{"formula": "Sb4Ga2Se6Te3", "case": "2D slab, in-plane εxx = εyy = +4%", "xc": "GGA-PBEsol", "remark": "doubtful", "electron affinity [eV]": 4.52}
{"formula": "silver(I) bromide", "case": "2D slab", "xc": "r²SCAN", "electron affinity [eV]": 4.47}
{"formula": "HfNI", "case": "sheet, +1% biaxial strain in its plane", "xc": "HSEsol", "electron affinity [eV]": 3.89}
{"formula": "ZrSn3S8", "case": "sheet, -2.4% biaxial strain in its plane", "xc": "r²SCAN", "electron affinity [eV]": 5.71}
{"formula": "GaIn5S6", "case": "2D slab", "xc": "HSE06@PBE", "remark": "doubtful", "electron affinity [eV]": 4.18}
{"formula": "tungsten diselenide", "case": "2D slab", "xc": "DFT-LDA", "electron affinity [eV]": 3.69}
{"formula": "molybdenum ditelluride", "case": "2D slab", "xc": "GGA-PBE", "electron affinity [eV]": 3.81}
{"formula": "HgGeCl6", "case": "2D slab", "xc": "GGA-PBEsol", "electron affinity [eV]": 4.93}